DFT results

Compound, Space group, Case, Theory, Result
AlB2-type ZrB₂, -, pressure: 7.5 GPa, WC, mean density of states in a window of roughly ±0.2 eV centred on EF 0.100 states/eV per atom
γ-MoC, #187, pressure: 2.5 GPa, DFT (PBE), mean density of states in a window of roughly ±0.2 eV centred on EF 0.210 states/eV per atom; mean Fermi velocity ⟨vF⟩ 5.616 10⁵ m/s